DFT results

ordered GeS0.5Te0.5Se in #8 | rVV10 | average distance from Se to its 2 nearest neighbors: 2.432 Å | average distance from Te to its 2 nearest neighbors: 2.626 Å
ordered Cs1.5Rb0.5PdTe1.5Se0.5 in #1 | r2SCAN | average distance from Se to its 2 nearest neighbors: 2.553 Å
ordered CsAuTe2.5Se0.5 in #5 | r2SCAN | average distance from Se to its 2 nearest neighbors: 2.619 Å | average distance from Te to its 2 nearest neighbors: 2.694 Å
AgBSe2 in #15 | r2SCAN | average distance from Se to its 2 nearest neighbors: 2.068 Å
Na2CdGeSe2S2 in #5 | PBEsol | average distance from Se to its 2 nearest neighbors: 2.543 Å | average distance from S to its 2 nearest neighbors: 2.398 Å
ordered P2Se0.75S0.25 in #8 | r²SCAN+D3(BJ) | average distance from Se to its 2 nearest neighbors: 2.315 Å | average distance from S to its 2 nearest neighbors: 2.170 Å
Ga2AlAsSe3 in #8 | HSE06 | average distance from Se to its 2 nearest neighbors: 2.412 Å
PbB2Se3S in C2 | r2SCAN | average distance from Se to its 2 nearest neighbors: 2.076 Å | average distance from S to its 2 nearest neighbors: 1.916 Å